DFT results

Formula & Space group & Case & Method & Result \\
\hline
β-gallia & - & Mo-on-Ga substitution (Mo_Ga), charge 0, spin 3/2, on the Ga site with 6 O at a mean 2.00 Å, about Cs symmetry, nucleus: Ga with 4 O at 1.83 to 1.86 Å, 3.33 Å from the atom with the most spin & hybrid DFT (HSE06) & quadrupole coupling eQVzz/h of ⁶⁹Ga 18.4 MHz; field-gradient asymmetry η 0.45; net spin on the atom (in its Voronoi cell) 0.005 electrons; net s spin on the atom (in its PAW sphere) 0.002 electrons; net p spin on the atom (in its PAW sphere) 0.002 electrons; net d spin on the atom (in its PAW sphere) 0.001 electrons \\
wurtzite GaN & P63mc & Mn on Ga's site next to Sc on Ga's site, charge +1, spin 3/2, about Cs symmetry, nucleus: Ga with 4 N at 1.93 to 2.01 Å, 3.15 Å from the atom with the most spin, mean of 2 alike & DD-PBE0 on HSE06 geometries & quadrupole coupling eQVzz/h of ⁶⁹Ga 21.3 MHz; net spin on the atom (in its Voronoi cell) 0.007 electrons \\